Simulation summary

We ran PET-MAD-S 1.6 (machine-learned potential) on PtPd$_{2}$In$_{3}$ (P4/mmm, No. 123) and found that its bulk elastic modulus is 117 GPa.
When Al$_{5}$As$_{3}$Bi$_{2}$ (R3m, No. 160) is calculated with MACE-MPA-0 (machine-learned potential), the bulk elastic modulus is 56 GPa.
We ran HSE06 hybrid DFT on Zr$_{2}$Zn$_{2}$GaAl (P$\bar{6}$m2, No. 187) and found that its bulk elastic modulus is 115 GPa.
When MgSbS (Pmn2$_{1}$, No. 31) is calculated with GGA-PBEsol, the bulk elastic modulus is 53 GPa.
We ran PET-OMAD-S (machine-learned potential) on BeCuInSe$_{3}$ (Cm, No. 8) and found that its bulk elastic modulus is 64 GPa.
When Mo$_{2}$PtNi (P4/mmm, No. 123) is calculated with PET-OMat-S (machine-learned potential), the bulk elastic modulus is 245 GPa.
We ran EAM (force field) on Pt2AuCu (P4/mmm) and found that its bulk elastic modulus is 207 GPa.
When Ti$_{5}$Ir (Cmmm, No. 65) is calculated with SevenNet-l3i5 (machine-learned potential), the bulk elastic modulus is 122 GPa.